{"formula": "LaNiBN", "sg": "P4/nmm", "case": "(100) surface, 3.8 Å film", "xc": "PBE", "electronic DOS in a window of about ±0.2 eV centered on the Fermi energy [states/eV per atom]": 0.575}
{"formula": "intermetallic MgAl2(10-11) surface", "sg": "P-3m1", "case": "10.1 Å slab", "xc": "PBEsol", "electronic DOS in a window of about ±0.2 eV centered on the Fermi energy [states/eV per atom]": 0.460}
{"formula": "MoN", "sg": "I4/mmm", "case": "(101) surface, 8.3 Å film", "xc": "PBE", "electronic DOS in a window of about ±0.2 eV centered on the Fermi energy [states/eV per atom]": 0.687}
{"formula": "cadmium tin sulfide (CdSnS2)", "sg": "P4/mmm", "case": "(110) surface plane, 5.6 Å slab", "xc": "PBE+D3(BJ)", "electronic DOS in a window of about ±0.2 eV centered on the Fermi energy [states/eV per atom]": 0.097}
{"formula": "intermetallic AgCu2AuSn2(100) surface", "sg": "I4mm", "case": "6.3 Å slab", "xc": "PBE", "remark": "doubtful", "electronic DOS in a window of about ±0.2 eV centered on the Fermi energy [states/eV per atom]": 0.409}
{"formula": "intermetallic Fe3Co", "sg": "Cmmm", "xc": "WC", "electronic DOS in a window of about ±0.2 eV centered on the Fermi energy [states/eV per atom]": 0.768, "average electron speed at the Fermi level [10⁵ m/s]": 3.464, "DOS spin polarization near E_F [%]": -10.20, "max. atomic spin moment m_s [μB]": 2.541}
{"formula": "palladium nickel silicide (PdNiSi2)", "sg": "Pmc21", "xc": "LDA", "electronic DOS in a window of about ±0.2 eV centered on the Fermi energy [states/eV per atom]": 0.277}
{"formula": "1H-CaAlSi", "sg": "P-6m2", "xc": "PBE", "electronic DOS in a window of about ±0.2 eV centered on the Fermi energy [states/eV per atom]": 0.352, "average electron speed at the Fermi level [10⁵ m/s]": 6.464}